{"compound": "Sn3Br4I2", "space_group": "P-3m1, No. 164", "system": "+1% (0001) biaxial strain", "method": "HSE06", "computed minimum vertical band gap [eV]": 2.629}